{"formula": "Ag2CaMg", "sg": "Fm-3m", "xc": "r2SCAN", "volume per atom [Å³/atom]": 21.7}
{"formula": "BaHfS3", "sg": "P63mc", "xc": "r2SCAN", "volume per atom [Å³/atom]": 25.7}
{"formula": "defect chalcopyrite Ga2S4Zn", "case": "temperature: 300, doping: 19", "xc": "scattering in proportion to the density of states in r2SCAN", "thermopower at n = 10¹⁹ cm⁻³ and T = 300 K with a scattering rate proportional to the density of states [μV/K]": -97, "Seebeck coefficient at room temperature and a hole concentration of 10¹⁹ cm⁻³ (scattering rate proportional to the DOS) [μV/K]": 413}
{"formula": "AcTe", "sg": "Fm-3m", "xc": "r2SCAN+rVV10", "magnetization M [μB per atom]": 0.00}
{"formula": "Li3Sb3SnTe7", "sg": "R3", "xc": "r2SCAN+rVV10", "ρ [g cm⁻³]": 5.76, "E_hull (compound itself excluded from the hull) [meV atom⁻¹]": 15, "crystal binding energy relative to isolated atoms [eV per atom]": 2.92}
{"formula": "Br2CsI", "sg": "R-3m", "xc": "G0W0 with spin-orbit coupling", "calculated VBM–CBM gap [eV]": 3.92}
{"formula": "BaHf2PbS6", "sg": "Pmn21", "xc": "r2SCAN+rVV10", "ΔH_f [eV per atom]": -1.74}
{"formula": "K3NaH4", "sg": "Pm-3m", "xc": "rev-vdW-DF2", "ρ [g cm⁻³]": 1.47, "E_hull (compound itself excluded from the hull) [meV atom⁻¹]": 35}
{"formula": "cubic perovskite AgNbO3", "xc": "r2SCAN", "magnetization M [μB per atom]": 0.00}
{"formula": "N2Sr2Y", "sg": "R-3m", "xc": "PBEsol", "ρ [g cm⁻³]": 4.46, "N(E_F) [per eV per atom]": 0.17}
{"formula": "HfTe3", "sg": "P21/m", "case": "wavelength: 633, thickness: 10", "xc": "r2SCAN", "CIELAB chroma": 8, "flat-surface solar absorptance [%]": 58, "VLT of a 10 nm film [%]": 51, "hyperbolic bandwidth [eV]": 0.38}
{"formula": "Ca2Ga2SiZn", "sg": "P-6m2", "xc": "PBEsol with the coupling to phonons", "electronic heat capacity coefficient γ_el [mJ/(mol K²)]": 5.76}